With r2SCAN with HSE06 band edges, we obtain for Si vacancy in clinoenstatite (MgSiO3) (space group P21/c) (site 4e at 0.46 0.16 0.25) (remark: further charges may be stable) a (2+/+) charge transition level above the VBM of 0.59 eV, a (2+/+) charge transition level below the CBM of 6.14 eV, a (+/0) charge transition level above the VBM of 1.76 eV, a (+/0) charge transition level below the CBM of 4.96 eV, a (3-/4-) charge transition level above the VBM of 4.00 eV and a (3-/4-) charge transition level below the CBM of 2.72 eV.